Computed values

Calculations on a single Al adatom on Ta(110) under 1.5% of biaxial tension with r2SCAN+rVV10 yield a distance to the nearest Ta atom (at the easiest hop's saddle) of 2.62 Å, a height above the clean surface's outermost atom (at the easiest hop's saddle) of 2.03 Å, a Bader charge (at the easiest hop's saddle) of 0.08 e and a magnitude of its Hirshfeld spin moment (at the easiest hop's saddle) of 0.00 μB.
With r2SCAN+rVV10, we obtain for a single Co adatom on Cu(111) with Ta in a quarter of its top layer (remark: functionals disagree on its spin; the added element's arrangement is assumed) a distance to the nearest Ta atom (at the easiest hop's saddle) of 2.27 Å, a height above the clean surface's outermost atom (at the easiest hop's saddle) of 1.73 Å, a Bader charge (at the easiest hop's saddle) of -0.06 e and a magnitude of its Hirshfeld spin moment (at the easiest hop's saddle) of 1.82 μB.